DFT results

AlAsSb (12.5% Sb)/In₀.₈₁₂₅Al₀.₁₈₇₅As₀.₈₁₂₅Sb₀.₁₈₇₅ heterostructure, coherently strained to (001)-oriented InP by HSE06 with spin–orbit coupling → electron barrier from the first layer into the second -0.566 eV, hole barrier from the first layer into the second -0.479 eV, theoretical first layer's gap 1.54 eV, theoretical second layer's gap 0.492 eV
β-Al0.75Ga1.25O3/β-AlIn0.5Ga0.5O3 on β-Ga2O3(−201) by a dielectric-dependent hybrid with spin–orbit coupling → electron barrier from the first layer into the second -0.271 eV, theoretical first layer's gap 5.73 eV, theoretical second layer's gap 5.13 eV
Si0.25Ge0.75/Si on Si0.75Ge0.25(110) by HSE06 with spin–orbit coupling → electron barrier from the first layer into the second -0.284 eV, hole barrier from the first layer into the second 0.689 eV, theoretical first layer's gap 0.647 eV, theoretical second layer's gap 1.05 eV
β-Al₀.₅In₀.₂₅Ga₁.₂₅O₃/β-Ga₂O₃ heterostructure, coherently strained to (010)-oriented β-Ga₂O₃ by a dielectric-dependent hybrid with spin–orbit coupling → electron barrier from the first layer into the second -0.230 eV, theoretical first layer's gap 5.17 eV, theoretical second layer's gap 5.04 eV
GaAs/In₀.₁₈₇₅Ga₀.₈₁₂₅As₀.₇₅P₀.₂₅ heterostructure, coherently strained to (001)-oriented GaAs by HSE06 with spin–orbit coupling → electron barrier from the first layer into the second -0.0529 eV, hole barrier from the first layer into the second 0.0629 eV, theoretical first layer's gap 1.30 eV, theoretical second layer's gap 1.31 eV
SrZrO₃/KNbO₃ heterostructure, coherently strained to (001)-oriented PrScO₃ by a dielectric-dependent hybrid with spin–orbit coupling (remark: this method failed a lab check: barrier for electrons) → electron barrier from the first layer into the second -2.48 eV
Al₀.₇₅Ga₀.₂₅As₀.₄₃₇₅Sb₀.₅₆₂₅/Al₀.₂₅Ga₀.₇₅As₀.₅Sb₀.₅ heterostructure, coherently strained to (001)-oriented In₀.₁₈₇₅Al₀.₈₁₂₅As by HSE06 with spin–orbit coupling → electron barrier from the first layer into the second 0.0374 eV, hole barrier from the first layer into the second -0.161 eV, theoretical first layer's gap 1.24 eV, theoretical second layer's gap 1.12 eV
InP/Hg0.25Cd0.75S0.4375Se0.5625 on InP(110) by HSE06 with spin–orbit coupling (remark: this method failed a lab check: barrier for electrons) → electron barrier from the first layer into the second -0.533 eV
In0.1875Al0.125Ga0.6875As/In0.4375Ga0.5625P on GaAs(001) by HSE06 with spin–orbit coupling → electron barrier from the first layer into the second 0.246 eV, hole barrier from the first layer into the second 0.480 eV, theoretical first layer's gap 1.23 eV, theoretical second layer's gap 1.95 eV
AlGaP (75% Al)/AlP heterostructure, coherently strained to (001)-oriented Al₀.₇₅Ga₀.₂₅P by HSE06 with spin–orbit coupling → electron barrier from the first layer into the second -0.148 eV, hole barrier from the first layer into the second 0.145 eV, theoretical first layer's gap 2.24 eV, theoretical second layer's gap 2.24 eV
LaInO3/LaScO3 on SrSnO3(001) by a dielectric-dependent hybrid with spin–orbit coupling (remark: this method failed a lab check: barrier for electrons) → electron barrier from the first layer into the second 1.08 eV
In₀.₀₆₂₅Al₀.₉₃₇₅As₀.₁₈₇₅Sb₀.₈₁₂₅/In₀.₂₅Ga₀.₇₅As₀.₁₈₇₅Sb₀.₈₁₂₅ heterostructure, coherently strained to (001)-oriented AlP₀.₂₅Sb₀.₇₅ by HSE06 with spin–orbit coupling → electron barrier from the first layer into the second -0.515 eV, hole barrier from the first layer into the second -0.499 eV, theoretical first layer's gap 1.40 eV, theoretical second layer's gap 0.384 eV
AlAs/AlP heterostructure, coherently strained to (001)-oriented GaAs by HSE06 with spin–orbit coupling → electron barrier from the first layer into the second -0.427 eV, hole barrier from the first layer into the second 0.342 eV, theoretical first layer's gap 1.97 eV, theoretical second layer's gap 1.89 eV
Zn0.0625Cd0.9375Te/InSb on InSb(110) by HSE06 with spin–orbit coupling (remark: this method failed a lab check: barrier for electrons) → electron barrier from the first layer into the second -0.479 eV
In0.125Al0.5625Ga0.3125As0.9375P0.0625/Al0.1875Ga0.8125As on GaAs(001) by HSE06 with spin–orbit coupling → electron barrier from the first layer into the second -0.174 eV, hole barrier from the first layer into the second -0.189 eV, theoretical first layer's gap 1.90 eV, theoretical second layer's gap 1.53 eV
SiGe (65.625% Ge)/Si heterostructure, coherently strained to (001)-oriented Si by HSE06 with spin–orbit coupling → electron barrier from the first layer into the second -0.234 eV, hole barrier from the first layer into the second 0.688 eV, theoretical first layer's gap 0.668 eV, theoretical second layer's gap 1.12 eV
In0.3125Al0.125Ga0.5625P0.4375Sb0.5625/In0.5625Ga0.4375P0.375Sb0.625 on InAs0.4375P0.5625(110) by HSE06 with spin–orbit coupling → electron barrier from the first layer into the second -0.127 eV
In0.8125Al0.1875As/AlAs0.0625Sb0.9375 on InAs(001) by HSE06 with spin–orbit coupling → electron barrier from the first layer into the second 1.13 eV, hole barrier from the first layer into the second -0.254 eV, theoretical first layer's gap 0.589 eV, theoretical second layer's gap 1.46 eV
InGaP (50% In)/In₀.₆₈₇₅Al₀.₁₈₇₅Ga₀.₁₂₅As₀.₁₂₅P₀.₈₇₅ heterostructure, coherently strained to (001)-oriented GaAs by HSE06 with spin–orbit coupling → electron barrier from the first layer into the second -0.0797 eV, hole barrier from the first layer into the second -0.0638 eV, theoretical first layer's gap 1.94 eV, theoretical second layer's gap 1.80 eV
ZnCdSe (12.5% Zn)/Zn₀.₄₃₇₅Cd₀.₅₆₂₅S₀.₂₅Se₀.₇₅ heterostructure, coherently strained to (001)-oriented Zn₀.₂₅Cd₀.₇₅Se by HSE06 with spin–orbit coupling → electron barrier from the first layer into the second 0.217 eV, hole barrier from the first layer into the second 0.0428 eV, theoretical first layer's gap 1.44 eV, theoretical second layer's gap 1.70 eV
In₀.₅Al₀.₄₃₇₅Ga₀.₀₆₂₅As/In₀.₅Al₀.₄₃₇₅Ga₀.₀₆₂₅As₀.₈₇₅Sb₀.₁₂₅ heterostructure, coherently strained to (001)-oriented InP by HSE06 with spin–orbit coupling → electron barrier from the first layer into the second -0.0141 eV, hole barrier from the first layer into the second -0.214 eV, theoretical first layer's gap 1.30 eV, theoretical second layer's gap 1.07 eV
InGaP (31.25% In)/GaPSb (50% Sb) heterostructure, coherently strained to (001)-oriented GaAs by HSE06 with spin–orbit coupling → electron barrier from the first layer into the second 0.0837 eV, hole barrier from the first layer into the second -0.792 eV, theoretical first layer's gap 1.96 eV, theoretical second layer's gap 1.25 eV
Na₀.₅Ag₀.₅TaO₃/KTaO₃ heterostructure, coherently strained to (001)-oriented BaTiO₃ by a dielectric-dependent hybrid with spin–orbit coupling (remark: this method failed a lab check: barrier for electrons) → electron barrier from the first layer into the second -0.266 eV
GaP/AlP on AlP(001) by HSE06 with spin–orbit coupling → electron barrier from the first layer into the second -0.531 eV, hole barrier from the first layer into the second 0.632 eV, theoretical first layer's gap 2.15 eV, theoretical second layer's gap 2.25 eV; vs lab value: the interface of AlP with GaP (zincblende): valence band offset = 0.55 eV (GaP's edge is the higher)